SevenNet-0 (machine-learned potential) run on monoclinic SrGaNbO5 (C2/c, monoclinic) finished: V/N = 14.2 Å³ per atom